First-principles data

At the HSE06 level, interstitial H near the a-Al2O3/a-SiO2 interface (within amorphous Al2O3, 2.1 Å off interface 1, attached to 1 O in charge state q = +1, to 2 Al in charge state q = -1) (remark: one site in one model; a metastable level; its depth differs with its charge; this method missed its lab check; includes rebonding) shows a vertical level above valence band of amorphous Al2O3 (charge 0 to +1) of -0.25 eV, a relaxation energy after the vertical transition (charge 0 to +1) of 5.19 eV and a mass-weighted displacement ΔQ between the charge states (+1/0) of 7.4 amu^½ Å.